Relaxed structures from a DFT study of CHCHNH adsorbed on Al-terminated Ni2Al3(10-11)

They can include metastable forms and reference structures, such as a clean host or a free molecule. Learned potentials proposed many of the starting structures, and made any amorphous part.

A slab (Al60C2H3NNi30), relaxed in rev-vdW-DF2 with the first 50 atoms held:
96
Lattice="11.7163 0 0 -5.5533 10.3166 0 0 0 25" pbc="T T F"
Al 5.361 1.13 6
Al 1.908 3.193 6
Al -1.546 5.256 6
Al 6.716 7.32 6
Al 3.262 9.383 6
Al 2.685 0.572 6.107
Al 8.154 1.882 6.054
Al -0.769 2.635 6.107
Al 4.7 3.946 6.054
Al 7.493 4.698 6.107
Al 1.246 6.009 6.054
Al 4.039 6.762 6.107
Al -2.208 8.072 6.054
Al 0.585 8.825 6.107
Al 6.055 10.136 6.054
Ni 9.837 0.777 7.418
Ni 6.383 2.841 7.418
Ni 2.929 4.904 7.418
Ni -0.524 6.967 7.418
Ni -3.978 9.031 7.418
Ni 7.162 0.221 7.528
Ni 3.708 2.284 7.528
Ni 0.254 4.348 7.528
Ni -3.2 6.411 7.528
Ni 5.063 8.474 7.528
Al 2.598 0.427 8.839
Al -0.856 2.49 8.839
Al 7.407 4.553 8.839
Al 3.953 6.617 8.839
Al 0.499 8.68 8.839
Al 5.391 1.179 8.892
Al 8.184 1.932 8.946
Al 1.937 3.243 8.892
Al 4.73 3.995 8.946
Al -1.517 5.306 8.892
Al 1.276 6.059 8.946
Al 6.746 7.369 8.892
Al -2.178 8.122 8.946
Al 3.292 9.433 8.892
Al 6.085 10.185 8.946
Ni 7.074 0.074 10.257
Ni 3.62 2.138 10.257
Ni 0.166 4.201 10.257
Ni -3.287 6.264 10.257
Ni 4.975 8.328 10.257
Ni 0.945 1.582 10.366
Ni 9.207 3.645 10.366
Ni 5.753 5.708 10.366
Ni 2.299 7.771 10.366
Ni -1.155 9.835 10.366
Al 1.189 5.912 11.615
Al -2.257 7.982 11.629
Al 2.621 0.454 11.694
Al 8.11 1.792 11.653
Al -0.853 2.501 11.731
Al 4.653 3.878 11.652
Al 7.421 4.592 11.743
Al 3.977 6.657 11.744
Al 0.506 8.7 11.69
Al 6.006 10.043 11.651
Al 5.42 1.23 11.757
Al 1.96 3.277 11.767
Al -1.498 5.337 11.76
Al 6.769 7.421 11.772
Al 3.314 9.464 11.78
Ni 2.155 7.566 13.12
Ni -1.234 9.667 13.139
Ni 0.855 1.416 13.167
Ni 9.088 3.451 13.212
Ni -0.504 7.041 13.236
Ni -3.894 9.118 13.193
Ni 6.436 2.921 13.275
Ni 2.953 4.956 13.252
Ni 5.629 5.578 13.294
Ni 9.903 0.784 13.354
Al 8.004 1.601 14.444
Al 4.527 3.651 14.422
Al 1.04 5.713 14.377
Al -2.326 7.891 14.432
Al 0.606 8.843 14.449
Al 2.745 0.61 14.456
Al 5.371 1.085 14.459
Al -0.733 2.7 14.487
Al 1.889 3.154 14.483
Al 7.498 4.714 14.537
Al -1.613 5.263 14.462
Al 3.92 6.689 14.537
Al 6.8 7.309 14.508
Al 3.207 9.305 14.5
Al 6.044 9.961 14.468
N 6.159 8.598 15.998
C 3.872 7.89 16.16
H -4.75 8.863 16.576
C 5 8.403 16.747
H 3.002 7.801 16.825
H 5.033 8.736 17.793

A slab (Al60C2H3NNi30), relaxed in rev-vdW-DF2 with the first 50 atoms held:
96
Lattice="11.7163 0 0 -5.5533 10.3166 0 0 0 25" pbc="T T F"
Al 5.361 1.13 6
Al 1.908 3.193 6
Al -1.546 5.256 6
Al 6.716 7.32 6
Al 3.262 9.383 6
Al 2.685 0.572 6.107
Al 8.154 1.882 6.054
Al -0.769 2.635 6.107
Al 4.7 3.946 6.054
Al 7.493 4.698 6.107
Al 1.246 6.009 6.054
Al 4.039 6.762 6.107
Al -2.208 8.072 6.054
Al 0.585 8.825 6.107
Al 6.055 10.136 6.054
Ni 9.837 0.777 7.418
Ni 6.383 2.841 7.418
Ni 2.929 4.904 7.418
Ni -0.524 6.967 7.418
Ni -3.978 9.031 7.418
Ni 7.162 0.221 7.528
Ni 3.708 2.284 7.528
Ni 0.254 4.348 7.528
Ni -3.2 6.411 7.528
Ni 5.063 8.474 7.528
Al 2.598 0.427 8.839
Al -0.856 2.49 8.839
Al 7.407 4.553 8.839
Al 3.953 6.617 8.839
Al 0.499 8.68 8.839
Al 5.391 1.179 8.892
Al 8.184 1.932 8.946
Al 1.937 3.243 8.892
Al 4.73 3.995 8.946
Al -1.517 5.306 8.892
Al 1.276 6.059 8.946
Al 6.746 7.369 8.892
Al -2.178 8.122 8.946
Al 3.292 9.433 8.892
Al 6.085 10.185 8.946
Ni 7.074 0.074 10.257
Ni 3.62 2.138 10.257
Ni 0.166 4.201 10.257
Ni -3.287 6.264 10.257
Ni 4.975 8.328 10.257
Ni 0.945 1.582 10.366
Ni 9.207 3.645 10.366
Ni 5.753 5.708 10.366
Ni 2.299 7.771 10.366
Ni -1.155 9.835 10.366
Al 4.664 3.867 11.643
Al 1.197 5.917 11.643
Al -2.266 8.013 11.642
Al 2.597 0.446 11.723
Al 8.102 1.773 11.7
Al -0.825 2.527 11.736
Al 7.409 4.567 11.711
Al -1.499 5.371 11.728
Al 3.974 6.639 11.716
Al 0.519 8.726 11.725
Al 3.336 9.483 11.692
Al 6.006 10.043 11.687
Al 5.413 1.231 11.786
Al 1.974 3.275 11.774
Al 6.778 7.41 11.775
Ni 9.12 3.499 13.116
Ni 9.896 0.842 13.151
Ni 5.631 5.516 13.221
Ni -0.489 7.061 13.235
Ni 2.179 7.583 13.159
Ni -1.252 9.658 13.22
Ni 0.816 1.415 13.256
Ni 2.996 4.98 13.276
Ni -3.972 9.163 13.339
Ni 6.529 2.896 13.367
Al 3.172 9.438 14.322
Al 2.81 0.73 14.439
Al 4.524 3.557 14.383
Al 7.57 4.828 14.44
Al -1.521 5.239 14.394
Al 1.098 5.777 14.433
Al -2.412 7.781 14.396
Al 5.587 1.024 14.483
Al 1.832 3.216 14.468
Al 4.045 6.863 14.47
Al 6.62 7.369 14.462
Al 0.594 8.781 14.521
Al -0.837 2.649 14.609
Al 8.328 1.803 14.739
Al 5.883 10.035 14.653
C 9.789 2.127 16.275
N 11.077 0.064 16.518
H 9.412 2.923 16.937
C 10.324 1.05 17.018
H 5.776 9.675 17.212
H 10.134 1 18.102

A slab (Al60C2H3NNi30), relaxed in rev-vdW-DF2 with the first 50 atoms held:
96
Lattice="11.7163 0 0 -5.5533 10.3166 0 0 0 25" pbc="T T F"
Al 5.361 1.13 6
Al 1.908 3.193 6
Al -1.546 5.256 6
Al 6.716 7.32 6
Al 3.262 9.383 6
Al 2.685 0.572 6.107
Al 8.154 1.882 6.054
Al -0.769 2.635 6.107
Al 4.7 3.946 6.054
Al 7.493 4.698 6.107
Al 1.246 6.009 6.054
Al 4.039 6.762 6.107
Al -2.208 8.072 6.054
Al 0.585 8.825 6.107
Al 6.055 10.136 6.054
Ni 9.837 0.777 7.418
Ni 6.383 2.841 7.418
Ni 2.929 4.904 7.418
Ni -0.524 6.967 7.418
Ni -3.978 9.031 7.418
Ni 7.162 0.221 7.528
Ni 3.708 2.284 7.528
Ni 0.254 4.348 7.528
Ni -3.2 6.411 7.528
Ni 5.063 8.474 7.528
Al 2.598 0.427 8.839
Al -0.856 2.49 8.839
Al 7.407 4.553 8.839
Al 3.953 6.617 8.839
Al 0.499 8.68 8.839
Al 5.391 1.179 8.892
Al 8.184 1.932 8.946
Al 1.937 3.243 8.892
Al 4.73 3.995 8.946
Al -1.517 5.306 8.892
Al 1.276 6.059 8.946
Al 6.746 7.369 8.892
Al -2.178 8.122 8.946
Al 3.292 9.433 8.892
Al 6.085 10.185 8.946
Ni 7.074 0.074 10.257
Ni 3.62 2.138 10.257
Ni 0.166 4.201 10.257
Ni -3.287 6.264 10.257
Ni 4.975 8.328 10.257
Ni 0.945 1.582 10.366
Ni 9.207 3.645 10.366
Ni 5.753 5.708 10.366
Ni 2.299 7.771 10.366
Ni -1.155 9.835 10.366
Al 8.098 1.808 11.625
Al 6.012 10.047 11.643
Al 2.622 0.457 11.749
Al -0.837 2.512 11.688
Al 4.628 3.837 11.681
Al 7.411 4.544 11.664
Al 1.21 5.929 11.65
Al 3.969 6.662 11.744
Al -2.276 7.991 11.655
Al 0.508 8.691 11.714
Al 3.311 9.494 11.749
Al 5.427 1.21 11.752
Al 1.95 3.294 11.761
Al -1.491 5.353 11.773
Al 6.753 7.394 11.821
Ni 5.658 5.532 13.095
Ni 9.877 0.917 13.213
Ni 0.846 1.389 13.196
Ni 6.405 2.93 13.245
Ni 9.117 3.46 13.178
Ni 2.185 7.593 13.241
Ni -1.274 9.64 13.211
Ni 3.024 4.961 13.296
Ni -0.468 7.054 13.292
Ni -3.968 9.075 13.314
Al 5.217 1.207 14.427
Al 7.932 1.583 14.368
Al -0.664 2.738 14.426
Al 2.063 3.095 14.433
Al 7.553 4.776 14.36
Al 1.096 5.671 14.402
Al -2.405 7.761 14.43
Al 3.281 9.394 14.434
Al 5.847 9.887 14.401
Al 2.655 0.517 14.547
Al -1.543 5.228 14.481
Al 4.019 6.772 14.545
Al 0.642 8.968 14.458
Al 6.622 7.241 14.632
Al 4.719 3.907 14.671
C 5.174 6.853 16.21
N 5.172 4.42 16.475
H 5.148 7.74 16.857
C 5.323 5.662 16.951
H 5.361 3.694 17.168
H 5.588 5.735 18.018

A slab (Al60C2H3NNi30), relaxed in rev-vdW-DF2 with the first 50 atoms held:
96
Lattice="11.7163 0 0 -5.5533 10.3166 0 0 0 25" pbc="T T F"
Al 5.361 1.13 6
Al 1.908 3.193 6
Al -1.546 5.256 6
Al 6.716 7.32 6
Al 3.262 9.383 6
Al 2.685 0.572 6.107
Al 8.154 1.882 6.054
Al -0.769 2.635 6.107
Al 4.7 3.946 6.054
Al 7.493 4.698 6.107
Al 1.246 6.009 6.054
Al 4.039 6.762 6.107
Al -2.208 8.072 6.054
Al 0.585 8.825 6.107
Al 6.055 10.136 6.054
Ni 9.837 0.777 7.418
Ni 6.383 2.841 7.418
Ni 2.929 4.904 7.418
Ni -0.524 6.967 7.418
Ni -3.978 9.031 7.418
Ni 7.162 0.221 7.528
Ni 3.708 2.284 7.528
Ni 0.254 4.348 7.528
Ni -3.2 6.411 7.528
Ni 5.063 8.474 7.528
Al 2.598 0.427 8.839
Al -0.856 2.49 8.839
Al 7.407 4.553 8.839
Al 3.953 6.617 8.839
Al 0.499 8.68 8.839
Al 5.391 1.179 8.892
Al 8.184 1.932 8.946
Al 1.937 3.243 8.892
Al 4.73 3.995 8.946
Al -1.517 5.306 8.892
Al 1.276 6.059 8.946
Al 6.746 7.369 8.892
Al -2.178 8.122 8.946
Al 3.292 9.433 8.892
Al 6.085 10.185 8.946
Ni 7.074 0.074 10.257
Ni 3.62 2.138 10.257
Ni 0.166 4.201 10.257
Ni -3.287 6.264 10.257
Ni 4.975 8.328 10.257
Ni 0.945 1.582 10.366
Ni 9.207 3.645 10.366
Ni 5.753 5.708 10.366
Ni 2.299 7.771 10.366
Ni -1.155 9.835 10.366
Al -2.249 7.995 11.62
Al 6.018 10.055 11.64
Al 2.617 0.44 11.698
Al 8.107 1.784 11.665
Al -0.836 2.521 11.739
Al 4.647 3.879 11.653
Al 7.399 4.563 11.709
Al -1.515 5.35 11.734
Al 1.182 5.903 11.658
Al 3.981 6.632 11.721
Al 0.501 8.722 11.716
Al 5.403 1.227 11.782
Al 1.971 3.282 11.781
Al 6.788 7.405 11.77
Al 3.336 9.462 11.784
Ni 2.195 7.623 13.04
Ni 0.844 1.416 13.198
Ni 9.101 3.47 13.185
Ni -0.494 7.019 13.157
Ni -3.886 9.132 13.234
Ni 9.88 0.829 13.298
Ni 6.435 2.918 13.291
Ni 2.951 5.023 13.329
Ni 5.615 5.508 13.278
Ni -1.259 9.616 13.264
Al 2.787 0.753 14.415
Al 4.453 3.551 14.389
Al 7.591 4.839 14.436
Al -1.426 5.175 14.412
Al -2.405 7.683 14.351
Al 5.929 9.861 14.394
Al 5.476 1.004 14.476
Al 8.048 1.691 14.481
Al -0.792 2.599 14.54
Al 1.755 3.29 14.481
Al 1.15 5.987 14.55
Al 4.006 6.88 14.497
Al 6.656 7.35 14.464
Al 3.164 9.387 14.538
Al 0.583 8.673 14.564
N 1.064 7.408 16.118
C 3.397 8.165 16.2
H 0.33 7.112 16.77
C 2.284 7.585 16.777
H 4.242 8.259 16.894
H 2.319 7.2 17.806

A slab (Al60C2H3NNi30), relaxed in rev-vdW-DF2 with the first 50 atoms held:
96
Lattice="11.7163 0 0 -5.5533 10.3166 0 0 0 25" pbc="T T F"
Al 5.361 1.13 6
Al 1.908 3.193 6
Al -1.546 5.256 6
Al 6.716 7.32 6
Al 3.262 9.383 6
Al 2.685 0.572 6.107
Al 8.154 1.882 6.054
Al -0.769 2.635 6.107
Al 4.7 3.946 6.054
Al 7.493 4.698 6.107
Al 1.246 6.009 6.054
Al 4.039 6.762 6.107
Al -2.208 8.072 6.054
Al 0.585 8.825 6.107
Al 6.055 10.136 6.054
Ni 9.837 0.777 7.418
Ni 6.383 2.841 7.418
Ni 2.929 4.904 7.418
Ni -0.524 6.967 7.418
Ni -3.978 9.031 7.418
Ni 7.162 0.221 7.528
Ni 3.708 2.284 7.528
Ni 0.254 4.348 7.528
Ni -3.2 6.411 7.528
Ni 5.063 8.474 7.528
Al 2.598 0.427 8.839
Al -0.856 2.49 8.839
Al 7.407 4.553 8.839
Al 3.953 6.617 8.839
Al 0.499 8.68 8.839
Al 5.391 1.179 8.892
Al 8.184 1.932 8.946
Al 1.937 3.243 8.892
Al 4.73 3.995 8.946
Al -1.517 5.306 8.892
Al 1.276 6.059 8.946
Al 6.746 7.369 8.892
Al -2.178 8.122 8.946
Al 3.292 9.433 8.892
Al 6.085 10.185 8.946
Ni 7.074 0.074 10.257
Ni 3.62 2.138 10.257
Ni 0.166 4.201 10.257
Ni -3.287 6.264 10.257
Ni 4.975 8.328 10.257
Ni 0.945 1.582 10.366
Ni 9.207 3.645 10.366
Ni 5.753 5.708 10.366
Ni 2.299 7.771 10.366
Ni -1.155 9.835 10.366
Al 4.651 3.873 11.645
Al 1.2 5.913 11.635
Al -2.257 7.987 11.637
Al 2.607 0.448 11.699
Al 8.114 1.779 11.655
Al -0.848 2.498 11.719
Al 7.412 4.587 11.722
Al 3.98 6.656 11.739
Al 6.797 7.433 11.7
Al 0.509 8.705 11.7
Al 5.992 10.05 11.683
Al 5.416 1.226 11.761
Al 1.966 3.28 11.783
Al -1.496 5.341 11.756
Al 3.319 9.456 11.806
Ni 2.179 7.588 13.142
Ni 0.845 1.413 13.21
Ni 9.097 3.474 13.163
Ni 5.615 5.522 13.249
Ni -0.499 7.034 13.234
Ni -1.252 9.661 13.165
Ni 9.904 0.813 13.321
Ni 6.442 2.911 13.268
Ni 2.985 5.005 13.301
Ni -3.92 9.141 13.251
Al 6.772 7.291 14.337
Al 2.773 0.68 14.444
Al 4.516 3.606 14.409
Al 1.079 5.778 14.417
Al -2.353 7.846 14.421
Al 5.434 1.057 14.46
Al 8.057 1.685 14.456
Al -0.762 2.696 14.476
Al 1.86 3.205 14.487
Al 7.519 4.741 14.483
Al -1.588 5.25 14.456
Al 4.06 6.868 14.536
Al 0.574 8.81 14.461
Al 3.145 9.391 14.541
Al 6.008 9.983 14.593
C 3.835 8.222 16.111
N 5.789 9.611 16.465
H 3.018 7.784 16.709
C 4.813 8.831 16.928
H -5.279 9.949 17.178
H 4.771 8.69 18.019
